DFT results

formula & space group & method & net spin moment [Bohr magnetons per atom] \\
\hline
Rb$_{6}$SiH$_{3}$I$_{5}$ & P3m1 & r²SCAN+rVV10 & 0.00 \\
MoTc2Si & Ama2 & DFT (r2SCAN) & 0.00 \\
TaSn$_{2}$Pb$_{4}$SbO$_{13}$ & C2 & r²SCANh & 0.00 \\
La$_{2}$PbSe$_{4}$ & I-42d & HSEsol & 0.00 \\